Computed values

Calculations on moissanite-6H (carborundum) with PBE+D3(BJ) yield a ρ_calc of 3.239 g cm⁻³, a mean NN distance of 1.882 Å, a lattice parameter a of 3.073 Å, a unit cell dimension c of 15.08 Å and a shortest interatomic distance involving Si of 1.881 Å. When SiC (P63mc) is measured, the density is 3.2 g/cm³ (α (6H)) and a = 3.073, c = 15.07 Å (α, hexagonal).

Calculations on NiO [R-3m] (+2% biaxial strain in the (0001) plane) with DFT (PBEsol) yield a magnetic moment per atom of 0.0 μ_B/atom.

With DFT (PBEsol), we obtain for orthorhombic Li₁₂Au₄SO₁₁ [Amm2] (uniaxial strain ε = +0.75% along [010]) an average volume per atom of 11 Å³/atom.

With PET-OMat-S (machine-learned potential), we obtain for tetragonal FePt₂Ni [P4/mmm] an average volume per atom of 14 Å³/atom.

Calculations on PtPdSi2 [Pmc21] (-3% biaxial strain in the (001) plane, other dimensions held) with DFT (PBE) (remark: doubtful: the k-mesh, or the interpolation on it, may be too coarse) yield a density of states within about 0.2 eV of the Fermi energy of 0.245 states/eV per atom.

Calculations on a sheet of PbCl2 with PET-MAD-S 1.6 (machine-learned potential) yield a formation energy of -1.3 eV/atom.

Calculations on hexagonal zirconium(IV) silicate [P6̄m2] with DFT (PBEsol) (remark: doubtful) yield a hole effective mass (harmonic mean over directions) of 2.279 m_e.

With r2SCAN meta-GGA, we obtain for tetragonal GeSb₂Se₄ [I4̄m2] (remark: without LO-TO splitting) a highest optical phonon frequency at Γ of 137 cm^-1.

Calculations on monoclinic K₄CoO₃ [Cc] with PBE+U yield a lattice parameter a of 12.50 Å, a b of 6.383 Å, a unit cell dimension c of 9.398 Å and a conventional unit cell angle β of 115.4 °.

With r2SCAN+rVV10, we obtain for monoclinic ordered W₀.₂₅Mo₀.₇₅Te₂ [Pm] (uniaxial strain ε = +2% along [010]) a density of states within about 0.4 eV of the Fermi energy of 0.304 states/eV per atom.

With DFT (PBE), we obtain for monoclinic HfMo₂N₃ [C2/m] (remark: doubtful: it includes the strain energy of another functional's geometry) a formation energy of -0.8 eV/atom.

With DFT (PBEsol), we obtain for rhombohedral TlAlPAs [R3m] (remark: doubtful: it includes the strain energy of another functional's geometry) a formation energy of -0.1 eV/atom.

With r2SCAN meta-GGA, we obtain for a sheet of TaPtS3Se (-1% biaxial strain in its plane) a calculated band gap Eg of 0.0 eV.

Calculations on rhombohedral LiAc₄HgGe₂ [R3̄m] (under uniaxial strain of +3% in the [0001] direction, other dimensions fixed) with rev-vdW-DF2 yield a density of states within about 0.2 eV of the Fermi energy of 1.016 states/eV per atom.

With MACE-MPA-0 (machine-learned potential), we obtain for trigonal ordered HgS₀.₅Se₀.₅ [P3m1] ((0001) in-plane biaxial strain of -2.4%) an E_strained − E_unstrained of 7.637 meV/atom and an average in-plane stress (tensile positive) of -1.775 GPa.

With DFT (PBE), we obtain for cubic Ti₃Co₃B [Fd3̄m] an average volume per atom of 13 Å³/atom.

Calculations on orthorhombic V₂SnSiH₂ [Pmm2] (constrained to the V₂SnGeH₂ lattice) with r2SCAN meta-GGA yield a density of states within about 0.2 eV of the Fermi energy of 0.458 states/eV per atom.

With AM05, we obtain for cubic Cu₂AgSn [Fm3̄m] (remark: doubtful: it includes the strain energy of another functional's geometry) a formation energy of 0.0 eV/atom.

With MACE-MPA-0 (machine-learned potential), we obtain for rhombohedral CuAlCr₂Te₆ [R3] a lowest q = 0 optical phonon frequency ν_opt (minus sign if imaginary) of 45.18 cm^-1.

Calculations on tetragonal Th₃Pb₂ [P4/mbm] with SevenNet-l3i5 (machine-learned potential) yield an average volume per atom of 32 Å³/atom.

With SevenNet-l3i5 (machine-learned potential), we obtain for hexagonal niobium monophosphide [P6₃/mmc] a formation energy of -0.7 eV/atom.

Calculations on MnTaSe2Te2 [P-6m2] with rVV10 (remark: not the ground state) yield an average volume per atom of 24 Å³/atom.

Calculations on hexagonal CaMnN₂ [P6₃/mmc] with DFT (PBE) yield a magnetic moment per atom of 0.7 μ_B/atom.

With revPBE, we obtain for a nanosheet of NbSn₃S₄Se₄ (remark: doubtful) a work function φ of 5.3 eV.

With DFT (PBE), we obtain for K6ZnTe4 [P63mc] an effective mass of electrons of 0.27 m_e.

With DFT-LDA, we obtain for wurtzite indium monoantimonide [P6₃mc] (uniaxial strain ε = -1.5% along [11̄00]) an E_strained − E_unstrained of 1.345 meV/atom and a uniaxial stress (tension positive) of -0.885 GPa.

With DFT (PBE), we obtain for monoclinic HfZr₂CN₂ [C2/m] a density of states within about 0.4 eV of the Fermi energy of 0.273 states/eV per atom.

Calculations on monoclinic HgZn₅Te₆ [Cm] with r2SCAN meta-GGA yield an average volume per atom of 30 Å³/atom.

Calculations on GeSnO4 [P312] with r2SCAN meta-GGA yield an average volume per atom of 21 Å³/atom.

Calculations on B2 IrAl (1.5 GPa) with DFT-LDA yield a mean Fermi speed of 4.487 10⁵ m/s.

Calculations on orthorhombic titanium orthosilicate [Pmc2₁] with DFT (PBE) yield a lowest q = 0 optical phonon frequency ν_opt (minus sign if imaginary) of 33.11 cm^-1, an average high-frequency dielectric constant of 2.699 and an isotropically averaged refractive index n(λ → ∞) of 1.643.

With PET-OMat-S (machine-learned potential), we obtain for tetragonal SnPb₂CGe₂ [I4̄m2] (remark: without LO-TO splitting) a highest optical phonon frequency at Γ of 394 cm^-1.